First-principles data

Q: What does HSE06 give for LaYV2O8 [I-4m2]?
A: The V/N is 14.2 A^3/atom.

Q: What does GGA-PBEsol give for LaTaN2O [Ima2]?
A: The V/N is 13.0 A^3/atom.